{"formula": "Hg3BeSeTe3", "sg": "Amm2", "xc": "r²SCAN", "energy at which optical absorption first reaches 10 per micrometre [eV]": 1.732, "power reflection coefficient at 589 nm [%]": 37.11, "n at 589 nm": 3.662, "extinction coefficient k at 589 nm": 1.248, "n at 193 nm": 1.855, "extinction coefficient k at 193 nm": 2.045}
{"formula": "Ti2Rh2ZnCu intermetallic", "sg": "C2/m", "xc": "GGA-PBEsol", "DOS near EF (about ±0.2 eV) [states/eV per atom]": 0.665}
{"formula": "ordered Ta0.1Nb0.9", "sg": "P4/mmm", "xc": "TPSS", "DOS near EF (about ±0.2 eV) [states/eV per atom]": 1.583}
{"formula": "FePt6Ni intermetallic", "sg": "P4/mmm", "case": "ε_biax = +3% in the (001) plane", "xc": "GGA-PBEsol", "strain along the (001) plane normal [%]": -3.744}
{"formula": "WFeNi6 intermetallic", "sg": "P4/mmm", "case": "under 7.5 GPa", "xc": "GGA-PBEsol", "DOS near EF (about ±0.2 eV) [states/eV per atom]": 1.189, "spin polarisation in the vicinity of the Fermi level [%]": -41.64, "maximum local spin moment [Bohr magnetons]": 2.897, "MCA energy (positive for easy-axis anisotropy) [meV/atom]": 0.063, "MAE density (easy axis if positive) [MJ/m³]": 0.942, "μ_orb of the most magnetic element [Bohr magnetons]": 0.069}
{"formula": "Zn5CdS5Se", "sg": "P3m1", "xc": "GGA-PBEsol", "remark": "doubtful", "static dielectric constant": 9.3}
{"formula": "In5GaAlN7 (indium gallium aluminum nitride)", "sg": "R3m", "case": "-1.5% [0001] uniaxial strain", "xc": "HSE", "calculated energy gap [eV]": 1.73}
{"formula": "ScSb2O4Cl", "sg": "P4/mmm", "case": "constrained to the LuSb2O4Cl lattice", "xc": "SevenNet-l3i5 (machine-learned potential)", "C44 [GPa]": 14.04, "Poisson's ratio from the Hill-averaged bulk and shear moduli": 0.293, "isotropic aggregate VP [km s⁻¹]": 4.772, "transverse sound velocity vt of the polycrystalline aggregate [km s⁻¹]": 2.583, "ΘD (elastic) [K]": 343.3}